## amorphous HfO₂ film on amorphous InGaZn₄O₇, O vacancy with added 2 F (charge 0; 1.3 Å into the amorphous InGaZn4O7 from the interface; nearest its centre are F at 0.9 Å, F at 1.5 Å and Zn at 1.8 Å) in a stack
PBEsol on HSE06 geometries results
remark: atoms' shifts narrowly missed their lab check; one small model of the interface
defect-induced initial-state Zn 2p core-level shift for one atom 1.8 Å from the defect center: 0.04 eV
defect-induced initial-state In 3d core-level shift for one atom 2.1 Å from the defect center: -0.05 eV
defect-induced initial-state Zn 2p core-level shift for one atom 2.5 Å from the defect center: 0.37 eV
initial-state O 1s core-electron binding energy shift (ΔCEBE) induced by the defect on one atom lying 3.0 Å from its centre, the lower in value of 2 classes at that radius: -0.39 eV
defect-induced O 1s BE shift without final-state effects (one atom 3.0 Å from the defect center, higher signed value of the 2 site types there): 0.12 eV
defect-induced initial-state Hf 4f core-level shift for one atom 3.0 Å from the defect center: -0.06 eV